Simulation summary

## rhombohedral AuIn2S3Cl (#166)
r²SCAN results
valence-band hole effective mass within the ab plane: 0.84 m_e
hole eff. mass (c direction): 15 m_e

## monoclinic NaY(SO4)2 (#11)
r²SCAN results
hole effective mass along [100]: 1.9 m_e
effective mass of holes along c*: 27 m_e

## C12H15Cl2CoN4O (P-1)
r²SCAN+rVV10 results
hole effective mass along [100]: 17 m_e

## BeGeP2 (I-42d)
r²SCAN results
valence-band hole effective mass within the ab plane: 0.36 m_e
hole eff. mass (c direction): 0.39 m_e

## VO2(M2)
r²SCAN+U results
mh* (∥ b): 1.7 m_e
mh at 42° to [001]: 3.3 m_e
effective mass of holes at 42° to the bc-plane normal: 9.8 m_e

## orthorhombic ZnGeO3 (#62)
r²SCAN results
hole eff. mass (c direction): 1.8 m_e
mh* (∥ b): 5.1 m_e
hole effective mass along [100]: 5.1 m_e

## orthorhombic Ce2CoTiS5 (#36)
r²SCAN results
hole effective mass along [100]: 0.77 m_e
hole eff. mass (c direction): 2.1 m_e
mh* (∥ b): 4.0 m_e

## orthorhombic K2NaFeO3 (#67)
r²SCAN+U results
mh* (∥ b): 11 m_e
hole effective mass along [100]: 14 m_e
hole eff. mass (c direction): 32 m_e

## trigonal Ba2YMn2F11 (#145)
r²SCAN+U results
hole eff. mass (c direction): 30 m_e

## monoclinic Na3Fe3(PO4)4 (#15)
r²SCAN+U results
effective mass of holes at 10° to the bc-plane normal: 30 m_e
mh at 10° to [001]: 50 m_e

## orthorhombic TbMnO3 (#62)
r²SCAN+U results
mh* (∥ b): 1.9 m_e
hole effective mass along [100]: 2.6 m_e
hole eff. mass (c direction): 4.3 m_e

## monoclinic LiGa2SbO6 (#15)
r²SCAN results
hole effective mass along a direction 2° from [10−1]: 1.1 m_e
hole effective mass at 25 degrees from the direction perpendicular to the ab plane: 27 m_e
mh* (∥ b): 34 m_e

## monoclinic BaPd(SeO3)2 (#15)
r²SCAN results
effective mass of holes at 28° to the a-axis: 1.5 m_e
mh* (∥ b): 2.7 m_e
hole effective mass at 28 degrees from the direction perpendicular to the ab plane: 3.3 m_e

## monoclinic Cs2CrCl5·4H2O (#15)
r²SCAN+U results
mh* (∥ b): 12 m_e
mh at 7° to [001]: 15 m_e
effective mass of holes at 7° to the bc-plane normal: 29 m_e

## C12H4F4I2N2 (P-1)
r²SCAN+rVV10 results
hole effective mass along [100]: 2.9 m_e
hole effective mass at 2° from the normal to the ac plane: 7.1 m_e

## rhombohedral Sr3Ca3TiS8 (#166)
r²SCAN+rVV10 results
valence-band hole effective mass within the ab plane: 1.4 m_e
hole eff. mass (c direction): 1.4 m_e